Calculated properties

HSE06 ΔSCF on r2SCAN geometries predicts that a metal with a share of the trapped electrons at interstitial H (charge -1; with two electrons trapped on metals) in amorphous Ga-Zn oxide (Ga:Zn = 2:1) (remark: not checked against measurements; a learned potential made the glass; some sites may ionize in a larger cell; some sites aren't minima in HSE06; most sites include a lasting rearrangement of the glass) has a 1σ width of the Zn 2p core-level shift (CLS) distribution for the 21 sites where that species is Zn of 0.34 eV.
transition-state theory on PBEsol predicts that a manganese adatom on palladium (100) (remark: the same calculation in r2SCAN+rVV10 missed its lab check on barriers; the prefactor is assumed, and may be tenfold off) has a per-path rate constant for adatom exchange with a surface atom at 25 °C of 0.095 s⁻¹, a per-path rate constant for adatom exchange with a surface atom at 100 °C of 51 s⁻¹, a per-path rate constant for adatom exchange with a surface atom at 250 °C of 67000 s⁻¹ and a per-path rate constant for adatom exchange with a surface atom at 400 °C of 3.6e+06 s⁻¹.